Si(110):H (1 H per top Si), etch step (*Si)SiF3 + HF(g) → *SiH + SiF4(g) (HF breaking the last Si-Si back bond; once the site has reacted with 2 HF), 1.25 nm² cell; transition-state theory on HSE06-D3(BJ)//r2SCAN+rVV10 (remark: r2SCAN+rVV10 missed its lab check on barriers); log10 of the rate of crossing the barrier in s⁻¹ (from the gas at 1 Torr, per free site, 25 °C): -22.6; log10 of the rate of crossing the barrier in s⁻¹ (from the gas at 1 Torr, per free site, 250 °C): -11.9; log10 of the rate of crossing the barrier in s⁻¹ (from the gas at 1 Torr, per free site, 600 °C): -6.0; log10 of the rate constant of crossing the barrier in s⁻¹ (from the adsorbed state, 25 °C): -16.2
amorphous SiO2 with 4.1 Si-CH3 per nm², etch step (*O)3Si(CH3) + HCl(g) → (*O)2SiCl(CH3) + *OH (HCl breaking the Si-O back bond), at the Si that starts bonded to O at 1.61, O at 1.64, O at 1.66 and C at 1.84 Å, whose 1.66 Å bond breaks, 1.45 nm² cell; transition-state theory on r2SCAN+rVV10 (remark: this method missed its lab check on barriers; may include the release of crowding strain; one patch of a glass that a learned potential made; one site of one small amorphous model); log10 of the rate of crossing the barrier in s⁻¹ (from the gas at 1 Torr, per free site, 25 °C): -16.6; log10 of the rate of crossing the barrier in s⁻¹ (from the gas at 1 Torr, per free site, 250 °C): -8.5; log10 of the rate of crossing the barrier in s⁻¹ (from the gas at 1 Torr, per free site, 600 °C): -4.2; log10 of the rate constant of crossing the barrier in s⁻¹ (from the adsorbed state, 25 °C): -13.0; log10 of the rate constant of crossing the barrier in s⁻¹ (from the adsorbed state, 250 °C): -2.5; log10 of the rate constant of crossing the barrier in s⁻¹ (from the adsorbed state, 600 °C): 3.0
clean Si(001)-2×1, with its top layer of Ge, reaction SiH2Cl2(g) → SiHCl2* + H* (dissociative adsorption) at the two atoms of one dimer (bare Ge and bare Ge), 2.36 nm² cell; transition-state theory on HSE06-D3(BJ)//r2SCAN+rVV10 (remark: r2SCAN+rVV10 missed its lab check on barriers); log10 of the rate of crossing the barrier in s⁻¹ (from the gas at 1 Torr, per free site, 400 °C): 0.9; log10 of the rate of crossing the barrier in s⁻¹ (from the gas at 1 Torr, per free site, 600 °C): 1.1; log10 of the rate of crossing the barrier in s⁻¹ (from the gas at 1 Torr, per free site, 800 °C): 1.3; log10 of the rate of crossing the barrier in s⁻¹ (from the gas at 1 Torr, per free site, 1000 °C): 1.4; log10 of the rate constant of crossing the barrier in s⁻¹ (from the adsorbed state, 400 °C): 7.5; log10 of the rate constant of crossing the barrier in s⁻¹ (from the adsorbed state, 600 °C): 8.5